DFT results

molybdenum (Im-3m), Cl_Mo-H_i pair, 108-site cell, 2.89 Å separation, no common host neighbours, H with 4 Mo neighbours by PBEsol on rescaled r²SCAN geometries (remark: not checked against measurements) → E_bind (> 0 attractive, < 0 repulsive) 0.287 eV
ruthenium (P63/mmc), C-F pair, with C interstitial and F substituting off-center for Ru,, supercell of 96 sites, d(C–F) = 4.79 Å, no host neighbors in common, CN(C–Ru) = 6, CN(F–Ru) = 3 by r2SCAN (remark: not checked against measurements; may include binding to the vacancy beside F; the interaction reaches far, so further shells and periodic images may matter) → E_bind (> 0 attractive, < 0 repulsive) 0.189 eV